Task: estimate the optB88-vdW//r2SCAN+rVV10 result for the reaction Mo(PhEt)2 → C16H19Mo* + H* (by C-H scission; Mo(PhEt)2 = bis(ethylbenzene)molybdenum) on bare (111) face of copper (simulation cell cross-section 1.48 nm²) (remark: not checked against measurements; a structure isn't fully relaxed).
Answer: final-state energy with products adsorbed, relative to reactants at infinite separation -1.23 eV

Task: estimate the transition-state theory on r2SCAN+rVV10 result for the reaction Hf(NMe2)4 → C8H23HfN4* + H* (by C-H scission; Hf(NMe2)4 = tetrakis(dimethylamido)hafnium) at a full inhibitor layer of benzenethiol (bound by PhSH → C6H5S* + ½ H2; 1.9 per nm²) on bare (0001) face of ruthenium (1.57 nm² supercell, gas pressure 10 Pa) (remark: not checked against measurements; the inhibitors move aside, over an unknown barrier; with estimated vibrations).
Answer: Arrhenius activation energy at 250 °C, relative to the adsorbed state 0.55 eV, log10 of the pre-exponential factor for the reaction from the adsorbed state in s⁻¹ at 250 °C 8.6, log10(k/s⁻¹) from the adsorbed state at 250 °C 3.3, log10 of the reverse rate constant in s⁻¹ at 250 °C 10.0 and base-10 logarithm of the reactive sticking coefficient, 250 °C -8.2

Q: What does transition-state theory on r2SCAN+rVV10 give for the reaction [C2H4S2]H* + HfCl4 → [C2H4S2]HfCl3* + HCl at a full inhibitor layer of 1,2-ethanedithiol (bound by ethanedithiol + OH* → C2H5S2* + H2O; 3.3 per nm²), less one molecule per cell, on amorphous HfO₂ surface bearing 6.7 OH groups per nm² (1.19 nm² supercell, gas pressure 10 Pa) (remark: not checked against measurements; one patch of a glass that a learned potential made; with estimated vibrations)?
A: The log10 of net reaction events per site per second at 150 °C, disregarding competing reactions is -1.0, the log10 of net reaction events per site per second at 250 °C, disregarding competing reactions is 0.8 and the log10 of net reaction events per site per second at 350 °C, disregarding competing reactions is 0.7.

Q: What does ωB97M-V//r2SCAN+rVV10 give for the reaction O-[C3H9Si]* + AlH3(NMe3) → O-AlH2(NMe3)* + [C3H9Si]H (AlH3(NMe3) = trihydrido(trimethylamine)aluminium) at a full inhibitor layer of (dimethylamino)trimethylsilane (bound by SiMe3(NMe2) + H* → SiC3H9* + C2H7N; 2.8 per nm²), less one molecule per cell, on amorphous SiO₂ surface bearing 4.1 OH groups per nm² (simulation cell cross-section 1.45 nm²) (remark: not checked against measurements; one patch of a glass that a learned potential made; the slab has a lower form)?
A: The final-state energy with products adsorbed, relative to reactants at infinite separation is -1.01 eV and the energy of the separated products relative to the separated reactants is -0.40 eV.

Q: What does transition-state theory on optB88-vdW//r2SCAN+rVV10 give for the reaction [C4H9S]* + Y(MeCp)3 → MeCp* + [C4H9S]Y(MeCp)2 (Y(MeCp)3 = tris(methylcyclopentadienyl)yttrium) at a full inhibitor layer of butanethiol (bound by BuSH → C4H9S* + ½ H2; 5.6 per nm²), less one molecule per cell, on bare TiN(100) (1.78 nm² cell, gas at 10 Pa) (remark: not checked against measurements; from a constrained structure, not a true saddle; its electronic state is in doubt; the reference layer relaxed to a lower form; with estimated vibrations)?
A: The Arrhenius activation energy at 250 °C, relative to the adsorbed state is 4.44 eV and the log10(k/s⁻¹) from the adsorbed state at 250 °C is -30.8.

Q: What does rev-vdW-DF2//r2SCAN+rVV10 give for the reaction [C4H9S]* + Ta(NMe2)5 → NMe2* + [C4H9S]Ta(NMe2)4 (Ta(NMe2)5 = pentakis(dimethylamido)tantalum) at a full inhibitor layer of butanethiol (bound by BuSH → C4H9S* + ½ H2; 6.1 per nm²) on bare (110) face of tungsten (simulation cell cross-section 1.48 nm²) (remark: not checked against measurements; a surface atom is drawn up, over an unknown barrier; an inhibitor lifts off the surface, over an unknown barrier; from a constrained structure, not a true saddle)?
A: The transition-state energy referenced to the reactants at infinite separation is 9.93 eV and the activation barrier from the adsorbed state is 10.40 eV.